Computed values

- orthorhombic Cu₂WS₂Se₂ (Fmm2), +0.8% uniaxial strain along [010]: PBE+D3(BJ) length of lattice vector a 7.598 Å, lattice parameter b 7.877 Å, c 10.16 Å, density 5.822 g/cm^3, mean nearest-neighbour distance 2.297 Å, shortest center-to-vertex distance in the Se coordination polyhedron 2.373 Å
- cubic Sr₂ZrFeO₆ (Fm3̄m): PBE length of lattice vector a 7.933 Å, density 5.566 g/cm^3, mean nearest-neighbour distance 2.093 Å, shortest center-to-vertex distance in the O coordination polyhedron 1.892 Å, longest O bond length in the first coordination shell 2.075 Å